Computed values

Formula & Symmetry & Case & Functional & Remark & Result \\
\hline
Ni$_{2}$Si & Pnma, orthorhombic & Si$_\text{i}$ & r2SCAN + transition-state theory with r2SCAN vibrations & this method missed its lab check on diffusion in compounds; its lowest form is Si on Ni's site plus Ni interstitial & log₁₀ of the defect's own diffusivity parallel to a (cm²/s, not multiplied by defect concentration) at 300 °C -9.4 \\
Si$_{4}$O$_{5}$N$_{2}$/Si(001) & - & Si atom (bonded to 2 O at 1.59 to 1.63 Å and 2 N at 1.72 to 1.78 Å; 2.5 Å from the defect's centre; 1.5 Å into the amorphous Si4O5N2 from the interface) at a Si dangling bond (backed by two N and one O) (charge +1; 1.4 Å into the amorphous Si4O5N2 from the interface) in a stack & HSE06 ΔSCF & atoms' shifts narrowly missed their lab check; one small model of the interface; the frozen core made Si's shifts 12% too large in test molecules; includes this model's interface dipole & binding-energy shift of the Si 2p photoemission line from its mean position in the defect-free Si interior 4.20 eV \\
gas-phase ion-pair formation e⁻ + AlMe2(SH) → AlMe2⁺ + SH⁻ + e⁻ & - & - & r2SCAN-D4//ωB97X-D3(BJ) & not checked against measurements & thermochemical reaction threshold ΔE(0 K) 8.13 eV \\
N at the coincidence interface of Ru(0001) with N-terminated WC-type TaN(0001) & - & one solute atom per 1.01 nm², matched at 16:13 surface cells, rotated by 13.9°, TaN strained by 2.2% and 2.2% & r2SCAN meta-GGA & this method missed its lab check; an idealized interface, with no sites tried inside the TaN; the fracture surfaces are metastable & solute-induced change in the work of separation per solute atom in the Rice-Wang model, solute on the Ru side after fracture (negative = embrittling) -2.31 eV; segregation-induced change in ideal work of fracture per unit area, solute ending up on the Ru fracture surface -0.37 J/m^2 \\
pseudomorphic Re/Cu(100) & - & θ = 1 ML & r2SCAN+rVV10 & a stack has a lower form in a 2×2 cell & electronic work function (EWF) 5.58 eV; minimum first-layer–substrate Cu distance 2.68 angstrom; Bader partial charge per atom in the first layer -0.03 e; abs(μ$_{spin}$) per atom (Hirshfeld, top layer) 0.00 μ_B; ε$_{d}$ − E$_{F}$ (top layer) -1.20 eV \\
amorphous SiO2 with 4.1 OH per nm² & - & reaction [C2H5O]* + MoF6 → F* + [C2H5O]MoF5 at a full inhibitor layer of ethanol (bound by EtOH + OH* → C2H5O* + H2O; 3.4 per nm²), less one molecule per cell,, 1.45 nm² cell, gas at 10 Pa & transition-state theory on optB88-vdW//r2SCAN+rVV10 & not checked against measurements; one patch of a glass that a learned potential made; the slab has a lower form; with estimated vibrations & log10 of the site-normalised net rate (s⁻¹) at 250 °C, parallel reactions not considered -9.3; log10 of the site-normalised net rate (s⁻¹) at 400 °C, parallel reactions not considered -7.5; log10 of the site-normalised net rate (s⁻¹) at 550 °C, parallel reactions not considered -6.3 \\
freestanding (011)-oriented Hf$_{0.5}$Zr$_{0.5}$O$_{2}$ thin film 8 cation layers thick, cut from the ferroelectric orthorhombic Pca2_1 phase & - & polar axis along c, alternating Hf and Zr planes, 1 HCl adsorbed per 37 Å² surface cell on each side & PBEsol on r2SCAN+rVV10 geometries & not checked against measurements; it may have no barrier to the lower form; sensitive to the arrangement of H; only metastable & vacuum level on the side the polarization points toward minus that on the opposite side -2.44 eV \\
the gas-phase dissociative electron attachment e⁻ + AuMe(CO) → Au(CO) + CH3⁻ & - & - & B2GP-PLYP-D3(BJ)//ωB97X-D3(BJ) & not checked against measurements & thermochemical reaction threshold ΔE(0 K) 3.54 eV \\
gas-phase reaction IrCp(C2H4)2 → IrCp(C2H4) + C2H4 & - & - & PBE0-D3(BJ) & not checked against measurements & bond dissociation energy at 298 K (as an enthalpy) 211.3 kJ mol⁻¹; reaction entropy ΔS$_{r}$ (298 K, 1 bar) 173 J/(mol K) \\
c-Si & - & Ta$_\text{i}$, charge 0, spin 1/2, about C3v symmetry, nucleus: Si with 4 Si at 2.32 to 2.48 Å and 1 Ta at 2.46 Å, 2.46 Å from the atom with the most spin, mean of 3 alike & r2SCAN on HSE06 geometries & sensitive to the k-mesh & ∫(ρ↑ − ρ↓) dV over the atom's Voronoi cell 0.023 electrons \\
clean (0001) facet of Ru & - & RuO4 adsorbed on a full inhibitor layer of N,N-dimethylaniline (bound by PhNMe2 → C8H10N* + ½ H2; 1.9 per nm²), 1.57 nm² supercell & transition-state theory on r2SCAN+rVV10 & not checked against measurements; with estimated vibrations & E$_{a}$(molecular desorption, 250 °C) in the Arrhenius rate law 2.65 eV; log10 of the prefactor of molecular desorption in s⁻¹ at 250 °C 17.7; common logarithm of k$_{des}$ in s⁻¹ for the molecularly adsorbed species leaving intact at 150 °C -13.9; common logarithm of k$_{des}$ in s⁻¹ for the molecularly adsorbed species leaving intact at 250 °C -7.9; common logarithm of k$_{des}$ in s⁻¹ for the molecularly adsorbed species leaving intact at 350 °C -3.8 \\
a free-standing (010) film of 6 cation layers cut from polar orthorhombic (Pca21) HfO2 & - & polar axis c, with 2 H2O taken up on each face per 26 Å² cell & r2SCAN on r2SCAN+rVV10 geometries & not checked against measurements; sensitive to the arrangement of H & absolute vacuum-level difference between the two surfaces 0.00 eV \\
W-site Ag in free-standing 2H-WS$_{2}$ single layer & - & - & rev-vdW-DF2 & not checked against measurements & defect formation energy at q = 0 with bulk fcc Ag and bcc W reservoirs 6.39 eV \\
OSiO adsorbed on Co/Si-terminated CoSi(100) & - & - & rev-vdW-DF2 & this method missed its lab check & E$_{form}$ (ref. H$_{2}$O(g), SiH$_{4}$(g), H$_{2}$(g)) -2.24 eV \\
wurtzite GaN & - & N$_\text{Ga}$, minimum-energy configuration at every charge state & r2SCAN meta-GGA & not checked against measurements & lowest eigenvalue of the elastic dipole tensor in charge state 0 (positive for lattice expansion) -13.8 eV; intermediate eigenvalue of the elastic dipole tensor in charge state 0 (positive for lattice expansion) -13.8 eV; P$_{1}$ in the 0 charge state (elastic dipole principal values ordered P$_{1}$ ≥ P$_{2}$ ≥ P$_{3}$, positive for dilatation of the crystal) 7.7 eV \\
gas-phase reaction MoF3 → MoF2 + F & - & - & a collision-limit estimate on ωB97M(2)//PBE0-D3(BJ) with Lindemann falloff & not checked against measurements & common logarithm of an upper bound to k in s⁻¹ at 300 °C, N$_{2}$ bath gas at 100 Pa -34.0 \\
amorphous Ga$_{2}$O$_{3}$ & - & O atom (bonded to 3 Ga; 3.42 Å from the defect) at an O vacancy holding one H (charge -1; as H on metal; the missing O was bonded to 3 Ga; nearest metals Ga at 1.7 Å, Ga at 1.8 Å, Ga at 2.5 Å, Ga at 3.0 Å and Ga at 3.7 Å) & HSE06 on r2SCAN geometries & such values missed their lab check; a learned potential made the glass; metals trap two of the electrons, and in HSE06 such forms are almost never as stable as charge +1 & C_Q (e²qQ/h) of ¹⁷O 3.98 MHz \\
an isolated pair of neutral F and Cd atoms & - & lowest electronic state found & scalar-relativistic r2SCAN & - & E$_{HOMO}$ at R = 0.2 Å -4.84 eV; E$_{HOMO}$ at R = 0.25 Å -4.99 eV; E$_{HOMO}$ at R = 0.3 Å -4.89 eV; E$_{HOMO}$ at R = 0.35 Å -4.25 eV; E$_{HOMO}$ at R = 0.4 Å -3.65 eV; E$_{HOMO}$ at R = 0.45 Å -3.40 eV \\
gas-phase dissociative ionization e⁻ + Si(vinyl)Cl2 → Si(vinyl)Cl⁺ + Cl + 2 e⁻ & - & - & CCSD(T)//ωB97X-D3(BJ) & not checked against measurements & thermochemical reaction threshold ΔE(0 K) 11.76 eV \\
a bilayer of α-In2Se3 (fourfold side down) on α-In2Se3 (fourfold side up) in AcBbA BcCaB stacking & - & at +4% biaxial strain, sites lettered from the bottom, anions in capitals & r2SCAN+rVV10 & not checked against measurements & calculated bandgap energy 0.75 eV \\
I-for-S substitution in a freestanding 1T-phase SnS$_{2}$ monolayer & - & - & r2SCAN+rVV10 with spin–orbit coupling & such values missed their lab check & (+/0) donor level above the valence band 1.52 eV; (+/0) donor level below the conduction band 0.43 eV; ε(+1/0) − E$_{vac}$ -5.59 eV \\
Rh & Fm-3m & free-standing 1.76 nm thick (111) film, 8 atomic layers, with 8 O atoms/nm² adsorbed in an ordered layer on the top face, 300 K, current along [10-1] & PBEsol on rescaled r2SCAN geometries & not checked against measurements; functionals differ widely on its moments & Sharvin conductance per unit width 34.7 G₀/nm; ballistic conductance normalised to cross-sectional area 1.54 ×10¹⁵ S/m²; per-area ballistic conductance ratio (G/A)/(G/A)_bulk 0.663; conductivity relative to bulk at the same constant relaxation time 0.446 \\
an isolated pair of neutral O and Hf atoms & - & lowest electronic state found, relative to the separate atoms & scalar-relativistic r2SCAN & not checked against measurements; lacks spin-orbit coupling, which matters here & pair potential V(r) at r = 1.4 Å -3.886 eV; pair potential V(r) at r = 1.5 Å -6.676 eV \\
one Co atom on free-standing monolayer h-BN with a six-atom hole (one ring) whose 6 rim atoms each carry one H & - & in its adsorbed configuration & r2SCAN+rVV10 & this method missed its lab check & absolute out-of-plane displacement from the sheet mid-plane 1.54 angstrom \\
(111) BaF$_{2}$ & - & reaction Ba* + 2 F* + Hacac(g) → Ba vacancy + BaF(acac)(g) + HF(g) at a top Ba atom (originally bonded to 7 F), 1.48 nm² surface cell & ωB97M-V//r2SCAN+rVV10 & r2SCAN+rVV10 missed its lab check on which materials etch & overall energy of reaction per atom etched 5.82 eV \\
1T-HfS$_{2}$ & P-3m1, trigonal & P$_\text{i}$ & r2SCAN+rVV10 & the guest may have taken a host atom's site & Bader charge on P for defect charge state q = +3 0.83 e \\
Si$_{2}$Ti & Fddd, orthorhombic & freestanding 1.07-nm-thick (001)-oriented thin film, 5-atomic-layer slab with an ordered overlayer of 5.1 N atoms per nm² adsorbed on its upper surface, axes chosen so that a < b < c & r2SCAN meta-GGA & - & z(N) − z(highest film atom) 0.81 angstrom; minimum distance between adsorbed N and its nearest Si neighbor 1.74 angstrom \\
gaseous MoO2Cl2 & - & name: dichlorodioxomolybdenum & r2SCAN-D4//ωB97X-D3(BJ) & not checked against measurements & vertical IE 11.64 eV; adiabatic ionization energy (AIE) 11.37 eV; vertical first electron affinity 1.67 eV; adiabatic electron affinity (AEA) 2.40 eV; anion vertical detachment energy 2.81 eV \\
interstitial O in amorphous In-Ga-O with an In/Ga atomic ratio of 1/2 & - & at a site where it rests at charge 0 as a peroxide ion, with O bonded to Ga at 1.90 Å, Ga at 1.97 Å, and O bonded to In at 2.15 Å, In at 2.26 Å & HISS & a learned potential made the glass; not checked against measurements, and a related check on crystals missed; a single hole may be bound too weakly; one site in one model & effective electron–electron correlation energy U -1.08 eV \\
an isolated pair of neutral C and Mn atoms & - & lowest electronic state found & scalar-relativistic r2SCAN & - & energy of the next electron configuration found above the lowest at 0.4 Å separation 0.98 eV; energy of the next electron configuration found above the lowest at 0.45 Å separation 0.99 eV; energy of the next electron configuration found above the lowest at 0.7 Å separation 0.41 eV; energy of the next electron configuration found above the lowest at 0.8 Å separation 0.44 eV; energy of the next electron configuration found above the lowest at 0.9 Å separation 0.20 eV; energy of the next electron configuration found above the lowest at 1 Å separation 0.60 eV \\
Ta(NH$_{2}$)* + HBr* formation from Ta(HBr)(NH$_{2}$)* on the (10-11) plane of ε-TaN with a terminating N layer & - & - & RPBE//rev-vdW-DF2 & - & E$_{a}$ from the adsorbed reactant 0.43 eV \\
wurtzite Al0.67Sc0.33N with Zn on 8.33% of the cation sites and Ti on 8.33% of the cation sites & - & stress-free, one quasi-random Al24Sc16Ti4Zn4N48 cell, single domain & HSE06 hybrid DFT & not checked against measurements & elastic stiffness C$_{11}$ 293 GPa; elastic stiffness C$_{12}$ 150 GPa; elastic stiffness C$_{13}$ 134 GPa; elastic stiffness C$_{33}$ 168 GPa; elastic stiffness C$_{44}$ 99 GPa \\